product complex of the gas-phase protolysis MoO2(acac)2 + HI → MoO2(acac)I + Hacac, singlet; Hacac: acetylacetone (enol), acac: acetylacetonate by PW6B95-D3(BJ)//ωB97X-D3(BJ) (remark: not checked against measurements) => enthalpy change from the free reactants at 298 K -48.0 kJ/mol